Computed values

formula	symmetry	theory	average volume per atom [A^3/atom]
Ga2InSb3	P3m1	DFT-PBEsol	30